First-principles data

[LDA] Hf2InC in R3m, no. 160: resistivity times mean free path, ρλ (in the basal plane) = 15.20 10⁻¹⁶ Ω m², resistivity times mean free path, ρλ (along c) = 134.2 10⁻¹⁶ Ω m²
[r2SCAN] SrPdMg in P-6m2, no. 187: resistivity times mean free path, ρλ (in the basal plane) = 15.05 10⁻¹⁶ Ω m², resistivity times mean free path, ρλ (along c) = 23.21 10⁻¹⁶ Ω m²